formula	case	functional	remark	a_iso for ⁶⁹Ga [MHz]	⁶⁹Ga principal hyperfine coupling (smallest in magnitude) [MHz]	⁶⁹Ga HFC tensor principal value of intermediate magnitude [MHz]	principal ⁶⁹Ga hyperfine coupling constant of largest magnitude [MHz]
non-crystalline Ga₂O₃	Ga atom (neighbours O at 1.89, 1.90 and 1.93 Å; nearest metal Ga at 2.99 Å; 2.29 Å from the defect) with the most spin in its sphere at an O vacancy holding one H (charge 0; as H on metal; the missing O was bonded to 4 Ga; nearest metals Ga at 1.7 Å, Ga at 2.2 Å, Ga at 2.2 Å, Ga at 2.3 Å and Ga at 3.4 Å)	r2SCAN	not checked against measurements; a learned potential made the glass; this method's Ga and In couplings were 30 to 70% too small in two measured radicals; the isotropic part lacks core polarization; this form is never the stable one in HSE06	4874	4804	4806	5013